DFT results

a Si vacancy near the interface of SiO2 on the polar faces of 4H-SiC (3.8 Å into the 4H-SiC from interface 2, the C face, (000-1), of 4H-SiC against SiO2, at a site bonded to 4 C) was studied in hybrid DFT (HSE06) (remark: one site in one model; the defect moves or rebonds away from this site; this method missed its lab check), where its C$\bar{1}$3 Fermi-contact coupling constant of the atom with the highest spin density, charge state +1 equals 120.8 MHz.

the reaction MoOCl(g) + e⁻ → MoO⁺(g) + Cl⁻(g) + e⁻ was studied in PBE0-D3(BJ)//ωB97X-D3(BJ) (remark: not checked against measurements; a ground state's spin is unsure), where its thermodynamic energy threshold E$_{thr}$ at 0 K equals 8.77 eV.